a collision-limit estimate on r2SCAN-D4//PBE0-D3(BJ) run on gas-phase reaction B(NiPr2)3 → B(NiPr2)2 + NiPr2 (remark: not checked against measurements) finished: common logarithm of an upper bound on the high-pressure-limit rate constant in s⁻¹ at 200 °C = -15.4, common logarithm of an upper bound on the high-pressure-limit rate constant in s⁻¹ at 300 °C = -8.8, common logarithm of an upper bound on the high-pressure-limit rate constant in s⁻¹ at 400 °C = -4.1
a collision-limit estimate on r2SCAN-D4//PBE0-D3(BJ) run on gas-phase reaction [InH2Cl]2 → 2 InH2Cl (remark: not checked against measurements) finished: common logarithm of an upper bound on the high-pressure-limit rate constant in s⁻¹ at 200 °C = 3.1, common logarithm of an upper bound on the high-pressure-limit rate constant in s⁻¹ at 300 °C = 5.6, common logarithm of an upper bound on the high-pressure-limit rate constant in s⁻¹ at 400 °C = 7.4
a collision-limit estimate on CCSD(T)//PBE0-D3(BJ) run on gas-phase reaction TaCl3(NH2)2 → TaCl3(NH2) + NH2 (remark: not checked against measurements) finished: common logarithm of an upper bound on the high-pressure-limit rate constant in s⁻¹ at 200 °C = -20.2, common logarithm of an upper bound on the high-pressure-limit rate constant in s⁻¹ at 300 °C = -13.4, common logarithm of an upper bound on the high-pressure-limit rate constant in s⁻¹ at 400 °C = -8.6
a collision-limit estimate on PBE0-D3(BJ) run on gas-phase reaction BBr3(NCMe) → BBr3 + MeCN, NCMe: acetonitrile (remark: not checked against measurements) finished: common logarithm of an upper bound on the high-pressure-limit rate constant in s⁻¹ at 200 °C = 12.0, common logarithm of an upper bound on the high-pressure-limit rate constant in s⁻¹ at 300 °C = 13.1
a collision-limit estimate on PBE0-D3(BJ) run on gas-phase reaction GeCl(NH2)3 → GeCl(NH2)2 + NH2 (remark: not checked against measurements) finished: common logarithm of an upper bound on the high-pressure-limit rate constant in s⁻¹ at 200 °C = -19.6, common logarithm of an upper bound on the high-pressure-limit rate constant in s⁻¹ at 300 °C = -12.9, common logarithm of an upper bound on the high-pressure-limit rate constant in s⁻¹ at 400 °C = -8.2
a collision-limit estimate on ωB97M(2)//PBE0-D3(BJ) run on gas-phase reaction Ir(iPr-amd)(C2H4)2 → Ir(iPr-amd)(C2H4) + C2H4, iPr-amd: N,N'-diisopropylacetamidinato (remark: not checked against measurements) finished: common logarithm of an upper bound on the high-pressure-limit rate constant in s⁻¹ at 200 °C = -3.4, common logarithm of an upper bound on the high-pressure-limit rate constant in s⁻¹ at 300 °C = 0.6, common logarithm of an upper bound on the high-pressure-limit rate constant in s⁻¹ at 400 °C = 3.4
a collision-limit estimate on PBE0-D3(BJ) run on gas-phase reaction InMe2Br → InMeBr + Me (remark: not checked against measurements) finished: common logarithm of an upper bound on the high-pressure-limit rate constant in s⁻¹ at 200 °C = -9.3, common logarithm of an upper bound on the high-pressure-limit rate constant in s⁻¹ at 300 °C = -4.5, common logarithm of an upper bound on the high-pressure-limit rate constant in s⁻¹ at 400 °C = -1.1
a collision-limit estimate on ωB97M-V//PBE0-D3(BJ) run on gas-phase reaction LuCl3 → LuCl2 + Cl (remark: not checked against measurements) finished: common logarithm of an upper bound on the high-pressure-limit rate constant in s⁻¹ at 200 °C = -39.2, common logarithm of an upper bound on the high-pressure-limit rate constant in s⁻¹ at 300 °C = -29.4, common logarithm of an upper bound on the high-pressure-limit rate constant in s⁻¹ at 400 °C = -22.5
a collision-limit estimate on ωB97M-V//PBE0-D3(BJ) run on the gas-phase reaction InMe(OMe)2 → In(OMe)2 + Me (remark: not checked against measurements) finished: common logarithm of an upper bound on the high-pressure-limit rate constant in s⁻¹ at 200 °C = -11.7, common logarithm of an upper bound on the high-pressure-limit rate constant in s⁻¹ at 300 °C = -6.6, common logarithm of an upper bound on the high-pressure-limit rate constant in s⁻¹ at 400 °C = -3.1
a collision-limit estimate on ωB97M(2)//PBE0-D3(BJ) run on the gas-phase reaction InCl(NH2)2 → In(NH2)2 + Cl (remark: not checked against measurements) finished: common logarithm of an upper bound on the high-pressure-limit rate constant in s⁻¹ at 200 °C = -27.0, common logarithm of an upper bound on the high-pressure-limit rate constant in s⁻¹ at 300 °C = -19.4, common logarithm of an upper bound on the high-pressure-limit rate constant in s⁻¹ at 400 °C = -14.0
a collision-limit estimate on PBE0-D3(BJ) run on gas-phase reaction Mg(dmae)2 → Mg(dmae) + dmae, dmae: 2-dimethylaminoethoxo (remark: not checked against measurements) finished: common logarithm of an upper bound on the high-pressure-limit rate constant in s⁻¹ at 200 °C = -28.8, common logarithm of an upper bound on the high-pressure-limit rate constant in s⁻¹ at 300 °C = -20.0, common logarithm of an upper bound on the high-pressure-limit rate constant in s⁻¹ at 400 °C = -13.8
a collision-limit estimate on r2SCAN-D4//PBE0-D3(BJ) run on gas-phase reaction ReO3(OEt) → ReO3 + OEt (remark: not checked against measurements) finished: common logarithm of an upper bound on the high-pressure-limit rate constant in s⁻¹ at 200 °C = -25.1, common logarithm of an upper bound on the high-pressure-limit rate constant in s⁻¹ at 300 °C = -17.3, common logarithm of an upper bound on the high-pressure-limit rate constant in s⁻¹ at 400 °C = -11.8
a collision-limit estimate on ωB97M(2)//PBE0-D3(BJ) run on gas-phase reaction Mo(NtBu)2H2 → Mo(NtBu)2H + H (remark: not checked against measurements) finished: common logarithm of an upper bound on the high-pressure-limit rate constant in s⁻¹ at 200 °C = -16.6, common logarithm of an upper bound on the high-pressure-limit rate constant in s⁻¹ at 300 °C = -10.7, common logarithm of an upper bound on the high-pressure-limit rate constant in s⁻¹ at 400 °C = -6.6
a collision-limit estimate on CCSD(T)//PBE0-D3(BJ) run on gas-phase reaction TiEt4 → TiEt3 + Et (remark: not checked against measurements) finished: common logarithm of an upper bound on the high-pressure-limit rate constant in s⁻¹ at 200 °C = -9.4, common logarithm of an upper bound on the high-pressure-limit rate constant in s⁻¹ at 300 °C = -4.4, common logarithm of an upper bound on the high-pressure-limit rate constant in s⁻¹ at 400 °C = -0.9
a collision-limit estimate on ωB97M-V//PBE0-D3(BJ) run on gas-phase reaction SnCpCl3 → SnCpCl2 + Cl (remark: not checked against measurements) finished: common logarithm of an upper bound on the high-pressure-limit rate constant in s⁻¹ at 200 °C = -21.7, common logarithm of an upper bound on the high-pressure-limit rate constant in s⁻¹ at 300 °C = -14.9, common logarithm of an upper bound on the high-pressure-limit rate constant in s⁻¹ at 400 °C = -10.0
a collision-limit estimate on r2SCAN-D4//PBE0-D3(BJ) run on gas-phase reaction SiCl4 → SiCl3 + Cl (remark: not checked against measurements) finished: common logarithm of an upper bound on the high-pressure-limit rate constant in s⁻¹ at 200 °C = -30.9, common logarithm of an upper bound on the high-pressure-limit rate constant in s⁻¹ at 300 °C = -22.4, common logarithm of an upper bound on the high-pressure-limit rate constant in s⁻¹ at 400 °C = -16.4